Computed values

According to DFT (r2SCAN), BaLaCu2Sn2 [P-3m1, trigonal] has a formation energy per atom of -0.6 eV/atom.